Calculated properties

When a surface Cu atom (bonded to 8 Cu, and to N of the adsorbate; 0.3 Å above the adsorbate-free surface's top heavy atom) beside intact adsorbed SiMe3(NMe2) on bare Cu(100) surface (0.99 nm⁻² coverage) is calculated with r2SCAN ΔSCF on r2SCAN+rVV10 geometries (remark: its lab check passed, but had no case like this), the EB(Cu 2p3/2) (EF = 0, calibrated to one experimental line) is 932.33 eV, the Cu 2p3/2 CLS relative to the substrate component is -0.48 eV, the initial-state contribution to the Cu 2p3/2 core-level shift relative to the substrate peak is -0.68 eV and the Cu 2p3/2 final-state shift vs. the substrate line is 0.20 eV.